Calculated properties

tetragonal BaTiO$_3$ in P4mm / r²SCAN (remark: doubtful: it includes the strain energy of another functional's geometry) / enthalpy of formation: -3.37 eV per atom; vs experiment: formation enthalpy -1641 kJ/mol, or -3.402 eV/atom (tetragonal)